DFT results

Ba3Mg2As2F4 (I4/mmm)
functional: r2SCAN meta-GGA
volume: 22.3 Å³/atom

Pb4SrTe5 (R-3m)
functional: r2SCAN+rVV10
volume: 34.8 Å³/atom

Al3Au9Sm2 (C2/c)
functional: r2SCAN meta-GGA
volume: 18.9 Å³/atom

LiAl5S8 (Pmma)
functional: r2SCAN meta-GGA
volume: 18.1 Å³/atom

Mg24Bi8N7 (Pm-3m)
functional: r2SCAN meta-GGA
volume: 17.7 Å³/atom

zinc titanium nitride (P3m1)
functional: r2SCAN meta-GGA
volume: 10.6 Å³/atom

ScCsIBr3 (P21/c)
functional: HSE06 hybrid DFT
volume: 42.1 Å³/atom

Zr4Mg3LiN8 (P-4m2)
functional: r2SCAN meta-GGA
volume: 11.4 Å³/atom